First-principles data

Q: What does HSE06+D3(BJ) + transition-state theory with a kT/h prefactor give for an O dangling bond (backed by two Hf) near the interface of amorphous HfO2 on monolayer MoS2 (1.5 Å into the amorphous HfO2 from interface 2, total charge 0, reaction: O-H + H′2 → O-H′ + HH′) (remark: one path at one site in one model; may include a change elsewhere in the stack; not checked against measurements)?
A: The lg(k_f/s⁻¹), ZPE-corrected, at 125 °C is -10.3, the lg(k_f/s⁻¹), ZPE-corrected, at 400 °C is -0.6, the log10(k_rev/s⁻¹) with zero-point energy correction at 125 °C is -6.7 and the log10(k_rev/s⁻¹) with zero-point energy correction at 400 °C is 1.5.

Task: estimate the RPBE + transition-state theory with a kT/h prefactor result for a Si dangling bond back-bonded to three C atoms near the interface of SiO2 on the polar faces of 4H-SiC (model 3) (0.6 Å into the 4H-SiC from interface 1, the Si face, (0001), of 4H-SiC against SiO2, total charge 0, reaction: Si• + HF → Si-F + H) (remark: one path at one site in one model; the released atom ends up bonded, not free; not checked against measurements).
Answer: lg(k_f/s⁻¹), ZPE-corrected, at 125 °C 1.1, lg(k_f/s⁻¹), ZPE-corrected, at 400 °C 6.2, log10(k_rev/s⁻¹) with zero-point energy correction at 125 °C -27.6 and log10(k_rev/s⁻¹) with zero-point energy correction at 400 °C -10.8

Task: estimate the r2SCAN + transition-state theory with a kT/h prefactor result for a near-interface Si dangling bond backed by three Si, Al2O3 on Si(001) (0.5 Å into the Si from interface 2, the lower (001) face of Si against Al2O3, total charge 0, reaction: Si-H + HF → Si-F + H2) (remark: one path at one site in one model; not checked against measurements).
Answer: lg(k_f/s⁻¹), ZPE-corrected, at 125 °C -2.3, lg(k_f/s⁻¹), ZPE-corrected, at 400 °C 4.1, log10(k_rev/s⁻¹) with zero-point energy correction at 125 °C -10.0 and log10(k_rev/s⁻¹) with zero-point energy correction at 400 °C -0.4

Q: What does r2SCAN + transition-state theory with a kT/h prefactor give for Al2SiO5/GaN(0001) interface with a nearby nitrogen vacancy (6.2 Å into the GaN from interface 2, the N face, (000-1), of GaN against Al2SiO5, total charge +2, reaction: H in the N vacancy → the vacancy + H on a nearby anion) (remark: one path at one site in one model; not checked against measurements)?
A: The lg(k_f/s⁻¹), ZPE-corrected, at 125 °C is -15.7 and the lg(k_f/s⁻¹), ZPE-corrected, at 400 °C is -3.8.

Task: estimate the r2SCAN+rVV10 + transition-state theory with a kT/h prefactor result for a Ge dangling bond (backed by two Ge and one O) near the interface of GeO2 on Ge(001) (0.9 Å into the Ge from interface 1, total charge 0, reaction: Ge• + NH3 → Ge-NH2 + H) (remark: one path at one site in one model; the bonds that change differ from those named; the released atom ends up bonded, not free; not checked against measurements).
Answer: lg(k_f/s⁻¹), ZPE-corrected, at 125 °C -4.6 and lg(k_f/s⁻¹), ZPE-corrected, at 400 °C 2.8

Task: estimate the RPBE + transition-state theory with a kT/h prefactor result for an O vacancy near the interface of SiO2 on relaxed Si0.25Ge0.75(001) (5.4 Å into the amorphous SiO2 from interface 1, total charge 0, reaction: Si-Si + H2 → Si-H + H-Si) (remark: one path at one site in one model; may include a change elsewhere in the stack; not checked against measurements).
Answer: lg(k_f/s⁻¹), ZPE-corrected, at 125 °C -14.0, lg(k_f/s⁻¹), ZPE-corrected, at 400 °C -2.8, log10(k_rev/s⁻¹) with zero-point energy correction at 125 °C -23.6 and log10(k_rev/s⁻¹) with zero-point energy correction at 400 °C -8.5

Q: What does r2SCAN+rVV10 + transition-state theory with a kT/h prefactor give for an N DB with two Ga back bonds and one Al back bond near the Si3N4/Al0.25Ga0.75N interfaces on the polar faces (0.8 Å into the Al0.25Ga0.75N from interface 2, the N face, (000-1), of Al0.25Ga0.75N against Si3N4, total charge 0, reaction: N-H + H′2 → N-H′ + HH′) (remark: one path at one site in one model; more than one step, with one saddle converged; not checked against measurements)?
A: The lg(k_f/s⁻¹), ZPE-corrected, at 125 °C is -7.2, the lg(k_f/s⁻¹), ZPE-corrected, at 400 °C is 1.2, the log10(k_rev/s⁻¹) with zero-point energy correction at 125 °C is -7.2 and the log10(k_rev/s⁻¹) with zero-point energy correction at 400 °C is 1.2.

Q: What does r2SCAN+rVV10 + transition-state theory with a kT/h prefactor give for an Si₂=N• dangling bond at the interface of nitrided SiO2 with Si0.75Ge0.25(110) pseudomorphically strained to Si (0.3 Å into the amorphous SiO2 from interface 2, total charge 0, reaction: N-H + H′2 → N-H′ + HH′) (remark: one path at one site in one model; the same calculation in HSE06 missed its lab check)?
A: The lg(k_f/s⁻¹), ZPE-corrected, at 125 °C is -27.0, the lg(k_f/s⁻¹), ZPE-corrected, at 400 °C is -10.4, the log10(k_rev/s⁻¹) with zero-point energy correction at 125 °C is -26.9 and the log10(k_rev/s⁻¹) with zero-point energy correction at 400 °C is -10.4.

Task: estimate the HSE06 + transition-state theory with a kT/h prefactor result for a Si dangling bond (backed by two N and one O) near the interface of Si4O5N2 on Si(001) (1.9 Å into the amorphous Si4O5N2 from interface 1, total charge 0, reaction: Si-H + H2S → Si-SH + H2) (remark: one path at one site in one model; an end point may not be fully relaxed; not checked against measurements).
Answer: lg(k_f/s⁻¹), ZPE-corrected, at 125 °C -15.0 and lg(k_f/s⁻¹), ZPE-corrected, at 400 °C -3.4

Q: What does HISS + transition-state theory with a kT/h prefactor give for a near-interface As dangling bond with two As-Ga back bonds in Al2O3/As-terminated GaAs(001) (0.7 Å into the GaAs from interface 1, the upper As-terminated (001) face of GaAs against Al2O3, total charge -1, reaction: As-H + H in a bond of the channel → bare As + H2) (remark: one path at one site in one model; the bonds that change differ from those named; the H2 is bound to the site; an end point may not be fully relaxed; more than one step, with one saddle converged; not checked against measurements)?
A: The lg(k_f/s⁻¹), ZPE-corrected, at 125 °C is -7.5 and the lg(k_f/s⁻¹), ZPE-corrected, at 400 °C is 1.1.

Task: estimate the RPBE + transition-state theory with a kT/h prefactor result for a Si DB with three O nearest neighbours near the Si(001)/SiO2 interface (model #4) (3.3 Å into the amorphous SiO2 from interface 1, total charge 0, reaction: Si• + HF → Si-F + H) (remark: one path at one site in one model; the released atom ends up bonded, not free; the reactants have a lower arrangement; not checked against measurements).
Answer: lg(k_f/s⁻¹), ZPE-corrected, at 125 °C 7.5 and lg(k_f/s⁻¹), ZPE-corrected, at 400 °C 10.0

Q: What does r2SCAN + transition-state theory with a kT/h prefactor give for a near-interface O vacancy in HfO2/SiO2/strained Si0.75Ge0.25(001) (in-plane lattice constant of Si) (2.6 Å into the amorphous SiO2 from interface 1, the upper (001) face of Si0.75Ge0.25 against SiO2, total charge 0, reaction: among the atoms of Si-Si + H2O, a step that breaks Si-H and O-H and forms Si-H and O-H) (remark: one path at one site in one model; a more direct path may be much lower; not checked against measurements)?
A: The lg(k_f/s⁻¹), ZPE-corrected, at 125 °C is -25.6, the lg(k_f/s⁻¹), ZPE-corrected, at 400 °C is -9.7, the log10(k_rev/s⁻¹) with zero-point energy correction at 125 °C is -25.8 and the log10(k_rev/s⁻¹) with zero-point energy correction at 400 °C is -9.7.

Q: What does r2SCAN + transition-state theory with a kT/h prefactor give for a normal Hf–O bond near the HfO2/InP interface on the In-terminated (001) face (3.0 Å into the amorphous HfO2 from interface 1, the upper cation-terminated (001) face of InP against HfO2, total charge 0, reaction: Hf-O + H2 → Hf-H + H-O) (remark: one path at one site in one model; the bonds that change differ from those named; not checked against measurements)?
A: The lg(k_f/s⁻¹), ZPE-corrected, at 125 °C is 6.8, the lg(k_f/s⁻¹), ZPE-corrected, at 400 °C is 9.5, the log10(k_rev/s⁻¹) with zero-point energy correction at 125 °C is 8.8 and the log10(k_rev/s⁻¹) with zero-point energy correction at 400 °C is 10.7.

Task: estimate the r2SCAN+rVV10 + transition-state theory with a kT/h prefactor result for a-HfO2/a-SiO2 interface with a nearby oxygen vacancy (0.6 Å into the amorphous HfO2 from interface 2, total charge 0, reaction: the O vacancy + H2 → 2 H on its cations) (remark: one path at one site in one model; not checked against measurements).
Answer: lg(k_f/s⁻¹), ZPE-corrected, at 125 °C 8.2, lg(k_f/s⁻¹), ZPE-corrected, at 400 °C 10.4, log10(k_rev/s⁻¹) with zero-point energy correction at 125 °C -12.9 and log10(k_rev/s⁻¹) with zero-point energy correction at 400 °C -2.1

Task: estimate the HISS + transition-state theory with a kT/h prefactor result for an N dangling bond (backed by three Ga) near the interface of HfO2 on GaN(0001) (1.2 Å into the GaN from interface 2, the N face, (000-1), of GaN against HfO2, total charge +1, reaction: among the atoms of N-H + H on an anion, a step that breaks N-H and O-H and forms N-H and O-H) (remark: one path at one site in one model; a more direct path may be much lower; not checked against measurements).
Answer: lg(k_f/s⁻¹), ZPE-corrected, at 125 °C -3.6, lg(k_f/s⁻¹), ZPE-corrected, at 400 °C 3.4, log10(k_rev/s⁻¹) with zero-point energy correction at 125 °C -3.8 and log10(k_rev/s⁻¹) with zero-point energy correction at 400 °C 3.3

Q: What does HSE06 + transition-state theory with a kT/h prefactor give for an N vacancy near the interface of Al0.25Ga0.75N strained in-plane to the GaN(0001) lattice (4.2 Å into the GaN from interface 1, the Ga face, (0001), of GaN against Al0.25Ga0.75N, total charge +2, reaction: H in the N vacancy → the vacancy + H on a nearby anion) (remark: one path at one site in one model; not checked against measurements)?
A: The lg(k_f/s⁻¹), ZPE-corrected, at 125 °C is -17.6 and the lg(k_f/s⁻¹), ZPE-corrected, at 400 °C is -4.9.

Q: What does HISS + transition-state theory with a kT/h prefactor give for a regular O atom near the interface of Al2O3 on cation-terminated In0.5Ga0.5As(001) (0.8 Å into the amorphous Al2O3 from interface 2, the lower cation-terminated (001) face of In0.5Ga0.5As against Al2O3, total charge +1, reaction: H in a bond of the channel → H on the interface's O) (remark: one path at one site in one model; the bonds that change differ from those named; not checked against measurements)?
A: The lg(k_f/s⁻¹), ZPE-corrected, at 125 °C is -0.1 and the lg(k_f/s⁻¹), ZPE-corrected, at 400 °C is 5.4.

Q: What does HISS + transition-state theory with a kT/h prefactor give for a regular Si-N bond near the interface of Si3N4 on Si(001) (1.8 Å into the amorphous Si3N4 from interface 1, total charge 0, reaction: among the atoms of Si-N + H2, a step that breaks H-H and forms Si-H, Si-H and N-H) (remark: one path at one site in one model; a more direct path may be much lower; not checked against measurements)?
A: The lg(k_f/s⁻¹), ZPE-corrected, at 125 °C is -8.8, the lg(k_f/s⁻¹), ZPE-corrected, at 400 °C is 0.3, the log10(k_rev/s⁻¹) with zero-point energy correction at 125 °C is 7.0 and the log10(k_rev/s⁻¹) with zero-point energy correction at 400 °C is 9.7.

Q: What does HSE06 + transition-state theory with a kT/h prefactor give for a Si dangling bond (backed by two N and one O) near the interface of SiO2 on Si3N4 (0.7 Å into the amorphous Si3N4 from interface 2, total charge +1, reaction: Si-H → bare Si + H on a nearby anion) (remark: one path at one site in one model; the reactants have a lower arrangement; not checked against measurements)?
A: The lg(k_f/s⁻¹), ZPE-corrected, at 125 °C is -6.9 and the lg(k_f/s⁻¹), ZPE-corrected, at 400 °C is 1.4.

Task: estimate the HISS + transition-state theory with a kT/h prefactor result for near-interface V_O, SiO2 on the polar faces of Al0.25Ga0.75N (5.9 Å into the amorphous SiO2 from interface 1, the metal face, (0001), of Al0.25Ga0.75N against SiO2, total charge 0, reaction: among the atoms of Si-Si + H2, a step that breaks H-H and forms Si-H and Si-H) (remark: one path at one site in one model; a more direct path may be much lower; may include a change elsewhere in the stack; the reactants have a lower arrangement; not checked against measurements).
Answer: lg(k_f/s⁻¹), ZPE-corrected, at 125 °C -7.2 and lg(k_f/s⁻¹), ZPE-corrected, at 400 °C 1.2

Q: What does HISS + transition-state theory with a kT/h prefactor give for an ordinary Ge-O bond near the interface of Al2O3 with Ge(001) (0.1 Å into the amorphous Al2O3 from interface 1, the upper (001) face of Ge against Al2O3, total charge 0, reaction: Ge-O + H2 → Ge-H + H-O) (remark: one path at one site in one model; not checked against measurements)?
A: The lg(k_f/s⁻¹), ZPE-corrected, at 125 °C is 5.8, the lg(k_f/s⁻¹), ZPE-corrected, at 400 °C is 8.9, the log10(k_rev/s⁻¹) with zero-point energy correction at 125 °C is 5.1 and the log10(k_rev/s⁻¹) with zero-point energy correction at 400 °C is 8.5.

Q: What does HSE06 + transition-state theory with a kT/h prefactor give for an unbroken Si–Si bond near the interface of SiO2 with relaxed Si0.5Ge0.5(001) (0.7 Å into the Si0.5Ge0.5 from interface 2, total charge 0, reaction: Si-Si + HF → Si-F + H-Si) (remark: one path at one site in one model; not checked against measurements)?
A: The lg(k_f/s⁻¹), ZPE-corrected, at 125 °C is -5.9, the lg(k_f/s⁻¹), ZPE-corrected, at 400 °C is 2.0, the log10(k_rev/s⁻¹) with zero-point energy correction at 125 °C is -8.0 and the log10(k_rev/s⁻¹) with zero-point energy correction at 400 °C is 0.8.

Q: What does RPBE + transition-state theory with a kT/h prefactor give for an interfacial O vacancy in Al-doped HfO2/SiO2 on Si(001) (0.8 Å into the amorphous SiO2 from interface 2, the first interface of SiO2 with HfO2, total charge 0, reaction: Si-Si + HF → Si-F + H-Si) (remark: one path at one site in one model; may include a change elsewhere in the stack; not checked against measurements)?
A: The lg(k_f/s⁻¹), ZPE-corrected, at 125 °C is 2.5, the lg(k_f/s⁻¹), ZPE-corrected, at 400 °C is 7.0, the log10(k_rev/s⁻¹) with zero-point energy correction at 125 °C is -11.1 and the log10(k_rev/s⁻¹) with zero-point energy correction at 400 °C is -1.1.

Task: estimate the r2SCAN+rVV10 + transition-state theory with a kT/h prefactor result for a threefold-coordinated O with a dangling bond (bonded to three Hf) near the a-HfO2/monolayer-WS2 interface (1.8 Å into the amorphous HfO2 from interface 1, total charge 0, reaction: O-H + H′2 → O-H′ + HH′) (remark: one path at one site in one model; an end point may not be fully relaxed; more than one step, with one saddle converged; not checked against measurements).
Answer: lg(k_f/s⁻¹), ZPE-corrected, at 125 °C 0.2 and lg(k_f/s⁻¹), ZPE-corrected, at 400 °C 5.6

Q: What does r2SCAN + transition-state theory with a kT/h prefactor give for a near-interface Si dangling bond backed by three C, Al2O3 on 4H-SiC(0001) (0.9 Å into the 4H-SiC from interface 1, the Si face, (0001), of 4H-SiC against Al2O3, total charge 0, reaction: Si-H + H′2 → Si-H′ + HH′) (remark: one path at one site in one model; the same calculation in HSE06 missed its lab check)?
A: The lg(k_f/s⁻¹), ZPE-corrected, at 125 °C is -9.0, the lg(k_f/s⁻¹), ZPE-corrected, at 400 °C is 0.2, the log10(k_rev/s⁻¹) with zero-point energy correction at 125 °C is -8.9 and the log10(k_rev/s⁻¹) with zero-point energy correction at 400 °C is 0.2.

Q: What does HISS + transition-state theory with a kT/h prefactor give for Al2O3/GaN(0001) interface with a nearby oxygen vacancy (4.8 Å into the amorphous Al2O3 from interface 1, the Ga face, (0001), of GaN against Al2O3, total charge +2, reaction: H in the O vacancy + H on a nearby anion → the vacancy + H2) (remark: one path at one site in one model; not checked against measurements)?
A: The lg(k_f/s⁻¹), ZPE-corrected, at 125 °C is -1.8, the lg(k_f/s⁻¹), ZPE-corrected, at 400 °C is 4.5, the log10(k_rev/s⁻¹) with zero-point energy correction at 125 °C is 8.1 and the log10(k_rev/s⁻¹) with zero-point energy correction at 400 °C is 10.3.

Task: estimate the HISS + transition-state theory with a kT/h prefactor result for a regular Si-O bond near the interface of amorphous La2O3 on amorphous SiO2 (2.7 Å into the amorphous SiO2 from interface 1, total charge 0, reaction: Si-O + HCl → Si-Cl + H-O) (remark: one path at one site in one model; may include a change elsewhere in the stack; not checked against measurements).
Answer: lg(k_f/s⁻¹), ZPE-corrected, at 125 °C -26.4, lg(k_f/s⁻¹), ZPE-corrected, at 400 °C -10.1, log10(k_rev/s⁻¹) with zero-point energy correction at 125 °C -33.3 and log10(k_rev/s⁻¹) with zero-point energy correction at 400 °C -14.2

Task: estimate the LC-ωPBE + transition-state theory with a kT/h prefactor result for an Ga3≡As• dangling bond near the HfO2/GaAs(110) interface (1.2 Å into the GaAs from interface 2, the lower (110) face of GaAs against HfO2, total charge 0, reaction: As• + NH3 → As-NH2 + H) (remark: one path at one site in one model; the released atom ends up bonded, not free; not checked against measurements).
Answer: lg(k_f/s⁻¹), ZPE-corrected, at 125 °C -18.0, lg(k_f/s⁻¹), ZPE-corrected, at 400 °C -5.1, log10(k_rev/s⁻¹) with zero-point energy correction at 125 °C 9.3 and log10(k_rev/s⁻¹) with zero-point energy correction at 400 °C 11.0

Task: estimate the RPBE + transition-state theory with a kT/h prefactor result for a regular Ga-O bond near the interface of amorphous SiO2 on β-Ga2O3(-201) (0.0 Å into the β-Ga2O3 from interface 1, total charge 0, reaction: Ga-O + HF → Ga-F + H-O) (remark: one path at one site in one model; a route with other bond changes is lower; may include a change elsewhere in the stack; not checked against measurements).
Answer: lg(k_f/s⁻¹), ZPE-corrected, at 125 °C 2.5, lg(k_f/s⁻¹), ZPE-corrected, at 400 °C 7.0, log10(k_rev/s⁻¹) with zero-point energy correction at 125 °C 8.1 and log10(k_rev/s⁻¹) with zero-point energy correction at 400 °C 10.3

Task: estimate the r2SCAN+rVV10 + transition-state theory with a kT/h prefactor result for ordinary Si–O bond in the vicinity of the interface of amorphous Y2O3 on amorphous SiO2 (0.7 Å into the amorphous SiO2 from interface 1, total charge 0, reaction: among the atoms of Si-O + a free H atom, a step that breaks Y-O, Y-O and Si-O and forms Y-O, Y-O, Y-O and O-H) (remark: one path at one site in one model; a more direct path may be much lower; an end point may not be fully relaxed; may include a change elsewhere in the stack; not checked against measurements).
Answer: lg(k_f/s⁻¹), ZPE-corrected, at 125 °C -0.2, lg(k_f/s⁻¹), ZPE-corrected, at 400 °C 5.4, log10(k_rev/s⁻¹) with zero-point energy correction at 125 °C -3.5 and log10(k_rev/s⁻¹) with zero-point energy correction at 400 °C 3.5

Q: What does r2SCAN + transition-state theory with a kT/h prefactor give for a Ge dangling bond (backed by three Ge) near the interface of SiO2 on Ge(001) (1.1 Å into the Ge from interface 2, total charge +1, reaction: Ge-H → bare Ge + H in a nearby bond) (remark: one path at one site in one model; a carrier stays in the bands, so the reacting atoms have another charge; not checked against measurements)?
A: The lg(k_f/s⁻¹), ZPE-corrected, at 125 °C is -10.3 and the lg(k_f/s⁻¹), ZPE-corrected, at 400 °C is -0.6.

Q: What does RPBE + transition-state theory with a kT/h prefactor give for a near-interface Si dangling bond backed by three Si, HfO2 on Si(001) (0.6 Å into the Si from interface 1, the upper (001) face of Si against HfO2, total charge 0, reaction: Si-H + HF → Si-F + H2) (remark: one path at one site in one model; not checked against measurements)?
A: The lg(k_f/s⁻¹), ZPE-corrected, at 125 °C is 0.0, the lg(k_f/s⁻¹), ZPE-corrected, at 400 °C is 5.5, the log10(k_rev/s⁻¹) with zero-point energy correction at 125 °C is -6.7 and the log10(k_rev/s⁻¹) with zero-point energy correction at 400 °C is 1.5.